Computed values

* interstitial C at the Σ9 (221)[1-10] symmetric tilt grain boundary in fluorite CoSi2, 0.79 solute atoms per nm²: r²SCAN (remark: not checked against measurements) segregation energy relative to the equivalent site in bulk CoSi2 (negative if bound), most stable site -0.46 eV